Formula & Symmetry & Functional & Largest atomic moment [μB] & Magnetisation [T] & Size of the spin polarisation at Fermi level [%] & Lead of parallel spins over the best other order [meV per magnetic atom] \\
\hline
V2Si2B2O8(BO3) & R32 & PBE & 1.89 & 0.33 & 100 & 0.0 \\
CoMn3N & P-4m2, #115 & PBE & 2.15 & 0.00 & 0.0 & -104 \\